We ran PBEsol on NbV$_{2}$SiC$_{4}$ (No. 156) and found that its min. optical phonon freq. at Γ (imag. as negative) is 84.43 cm-1. When Be$_{4}$Si$_{3}$CN$_{8}$ (No. 5) (uniaxial [001] strain of -3.6%) is calculated with r2SCAN+D3(BJ), the min. optical phonon freq. at Γ (imag. as negative) is 196.6 cm-1, the average high-frequency dielectric constant is 4.280 and the long-wavelength index of refraction (isotropic average) is 2.069. When delafossite AgAlO2 (R-3m) (+1.6% biaxial strain in the (0001) plane) is calculated with r2SCAN, the min. optical phonon freq. at Γ (imag. as negative) is 99.50 cm-1, the average lattice thermal conductivity at 300 K is 35.76 W/mK, the phonon thermal conductivity perpendicular to the c-axis at 300 K is 35.40 W/mK, the κ$_{ph}$ ∥ c at 300 K is 36.48 W/mK and the lattice thermal conductivity (κ$_{xx}$ + κ$_{yy}$ + κ$_{zz}$)/3 at 300 K with one isotope per element is 36.17 W/mK. When CsPtH$_{2}$ (No. 63) (with the lattice vectors of FrPtH$_{2}$) is calculated with HSEsol, the min. optical phonon freq. at Γ (imag. as negative) is 10.17 cm-1. When Cd$_{4}$MgZnSe$_{5}$Te (No. 8) (under biaxial strain of -3% in the (001) plane, other dimensions fixed) is calculated with HSE06, the min. optical phonon freq. at Γ (imag. as negative) is 29.38 cm-1. When La$_{3}$GaC (No. 221) (with the lattice vectors of Gd$_{3}$GaC) is calculated with PET-OMat-S (machine-learned potential), the min. optical phonon freq. at Γ (imag. as negative) is -175.6 cm-1. We ran r2SCAN on Ba$_{5}$Sb$_{2}$OTe (No. 123) and found that its min. optical phonon freq. at Γ (imag. as negative) is -32.41 cm-1. We ran MACE-MPA-0 (machine-learned potential) on SrAs$_{3}$ (No. 12) (with the lattice vectors of SrP$_{3}$) and found that its min. optical phonon freq. at Γ (imag. as negative) is 65.57 cm-1. When Ag$_{2}$CdSiSSe$_{3}$ (No. 8) is calculated with r2SCAN, the min. optical phonon freq. at Γ (imag. as negative) is 29.58 cm-1. We ran PET-MAD-S 1.6 (machine-learned potential) on Ca$_{6}$Se$_{3}$O$_{2}$ (No. 12) (biaxial ε$_{∥}$ = -0.5%, (001) plane) and found that its min. optical phonon freq. at Γ (imag. as negative) is 43.48 cm-1. When NaBeSb (No. 187) is calculated with PBEsol, the min. optical phonon freq. at Γ (imag. as negative) is 103.9 cm-1. We ran r2SCAN+rVV10 on HfNbPtS$_{6}$ (No. 156) and found that its min. optical phonon freq. at Γ (imag. as negative) is 23.07 cm-1. We ran r2SCAN on BaSiO$_{3}$ (No. 166) (under biaxial strain of +2.4% in the (11$\bar{2}$0) plane, other dimensions fixed) and found that its min. optical phonon freq. at Γ (imag. as negative) is -222.5 cm-1, its average high-frequency dielectric constant is 3.652 and its long-wavelength index of refraction (isotropic average) is 1.911. Measurements on unstrained BaSiO3 (P212121) find a refractive index of 1.67. We ran PBEsol on CdPbSn2Te4 (P2/m) (on the lattice of MgPbSn2Te4) and found that its min. optical phonon freq. at Γ (imag. as negative) is 25.89 cm-1. We ran MACE-MPA-0 (machine-learned potential) on BaMn$_{2}$Bi$_{2}$ (No. 139) (at 2 GPa) and found that its min. optical phonon freq. at Γ (imag. as negative) is 48.33 cm-1. We ran PBEsol on ScAl3N4 (P3m1) and found that its min. optical phonon freq. at Γ (imag. as negative) is 119.6 cm-1, its average lattice thermal conductivity at 300 K is 89.64 W/mK, its phonon thermal conductivity perpendicular to the c-axis at 300 K is 113.6 W/mK, its κ$_{ph}$ ∥ c at 300 K is 41.65 W/mK and its lattice thermal conductivity (κ$_{xx}$ + κ$_{yy}$ + κ$_{zz}$)/3 at 300 K with one isotope per element is 89.71 W/mK.